DFT results

When CsRb2VTe4 (Pnma) (element: V) is calculated with r²SCAN+U+V (U and V by linear response), the DFT+U+V bandgap Eg (r2SCAN functional) is 1.28 eV.